rhombohedral In₈Ni₆Mg (R-3, rhombohedral) was studied in r2SCAN meta-GGA, where its states at the Fermi level equals 0.33 per eV per atom. orthorhombic InAg (Pmmn, orthorhombic) was studied in r2SCAN meta-GGA, where its plasma frequency equals 7.13 eV, its rms Fermi velocity equals 11.9 ×10⁵ m/s, its resistivity times mean free path equals 12.1 ×10⁻¹⁶ Ω m², its lowest plasma frequency equals 6.32 eV, its highest plasma frequency equals 7.63 eV and its resistivity times mean free path along best axis equals 10.7 ×10⁻¹⁶ Ω m². Within r2SCAN meta-GGA, monoclinic Sn₃AgBa₃ (C2/m, monoclinic) is found to have an electrons per atom (filled shells, Ba 5p) of 6.0, a band centre from the Fermi level (filled shells, Ba 5p) of -13.90 eV, an electrons per atom (filled shells, Ag 4d) of 9.9, a band centre from the Fermi level (filled shells, Ag 4d) of -4.57 eV, an electrons per atom (filled shells, Sn 5s) of 1.6 and a band centre from the Fermi level (filled shells, Sn 5s) of -6.88 eV. Within r2SCAN shifted to the HSE06 gap, rhombohedral CrTlS₂ (R3m, rhombohedral) is found to have a refractive index at long wavelengths of 3.11, an electronic permittivity of 9.70, a refractive index at 589 nm of 3.89, a birefringence at long wavelengths of 0.107, a birefringence at 589 nm of 0.539 and an onset of direct absorption at 1 per μm of 2.01 eV. Within r2SCAN+rVV10, triclinic C₁₈H₁₂O₁₄Y₂ (P-1, triclinic) is found to have an electrons per atom (filled shells, Y 4d) of 1.1, a band centre from the valence band top (filled shells, Y 4d) of -4.05 eV, an electrons per atom (filled shells, H 1s) of 0.6, a band centre from the valence band top (filled shells, H 1s) of -5.66 eV, an electrons per atom (filled shells, C 2p) of 2.5 and a band centre from the valence band top (filled shells, C 2p) of -4.64 eV. Within r2SCAN meta-GGA, tetragonal Zn₄Ta₃ (I4/mmm, tetragonal) is found to have a mean Bader basin volume (Ta) of 17.2 Å³ and a mean Bader basin volume (Zn) of 14.3 Å³. orthorhombic CrPdCs₂S₄ (Fddd, orthorhombic) was studied in HSE06 hybrid DFT, where its theoretical band gap equals 1.09 eV. orthorhombic CoMg₂Sc₃ (Cmmm, orthorhombic) was studied in r2SCAN meta-GGA, where its plasma frequency equals 2.85 eV, its rms Fermi velocity equals 2.55 ×10⁵ m/s, its resistivity times mean free path equals 17.1 ×10⁻¹⁶ Ω m², its lowest plasma frequency equals 2.61 eV, its highest plasma frequency equals 3.26 eV and its resistivity times mean free path along best axis equals 13.1 ×10⁻¹⁶ Ω m². Within r2SCAN meta-GGA, monoclinic CDP (P2₁/m, monoclinic) is found to have a hole mass (along b) of 2.7 m_e and a hole mass (along a) of 12 m_e. tetragonal Cu₂RhY (I4/mmm, tetragonal) was studied in r2SCAN meta-GGA, where its mean Bader basin volume (Y) equals 13.2 Å³, its mean Bader basin volume (Rh) equals 19.8 Å³ and its mean Bader basin volume (Cu) equals 14.7 Å³. SrAgGa3 (Cmcm) was studied in r2SCAN meta-GGA, where its reflectance (450 nm) equals 53 %, its reflectance (550 nm) equals 57 %, its reflectance (633 nm) equals 61 % and its reflectance (650 nm) equals 62 %. Within r2SCAN meta-GGA, tetragonal InIrNi₂B (P4/mmm, tetragonal) is found to have a wavelength (dip in reflectance) of 400 nm and a reflectance (dip in reflectance) of 31 %. tetragonal Sn₃Pt₄LaSr₂ (P-4m2, tetragonal) was studied in r2SCAN meta-GGA, where its mean Bader charge (Sr) equals 1.44 e, its mean Bader charge (La) equals 1.42 e, its mean Bader charge (Pt) equals -1.32 e and its mean Bader charge (Sn) equals 0.34 e. cubic AcAs (Fm-3m, cubic) was studied in r2SCAN+rVV10, where its distance to the next valence band equals 0.00 eV. Within r2SCAN meta-GGA, monoclinic Dy₅S₇ (C2/m, monoclinic) is found to have a mean Bader charge (Dy) of 1.91 e and a mean Bader charge (S) of -1.37 e. Within r2SCAN meta-GGA, tetragonal Ga₃Ir₄Mn (I4/mmm, tetragonal) (remark: metallic, and in good metals electrons carry most of the heat) is found to have a bulk over shear modulus of 2.42, a longitudinal sound speed of 4.91 km/s, a transverse sound speed of 2.54 km/s, a mean sound speed of 2.84 km/s, a Debye temperature of 352 K and a minimum lattice thermal conductivity of 0.96 W/(m K).